Calculated properties

Crystal, Space group, Functional, Result
GaTa₃O₉, "Pmma, no. 51", r2SCAN meta-GGA, density 7.99 g/cc; formation energy with respect to competing phases 99 meV/atom; atomisation energy per atom 6.83 eV atom⁻¹
Sc₆Bi₅Te, "P-62m, no. 189", r2SCAN meta-GGA, density 7.29 g/cc; formation energy with respect to competing phases -6 meV/atom; atomisation energy per atom 4.10 eV atom⁻¹; DOS(E_F) 0.39 per eV per atom
Ca5CrN5, C2/m, r2SCAN+rVV10, density 2.73 g/cc; formation energy with respect to competing phases 27 meV/atom; atomisation energy per atom 4.65 eV atom⁻¹
Ti2VMo2, I4/mmm, r2SCAN meta-GGA, density 7.22 g/cc; formation energy with respect to competing phases 74 meV/atom; atomisation energy per atom 5.09 eV atom⁻¹; DOS(E_F) 1.19 per eV per atom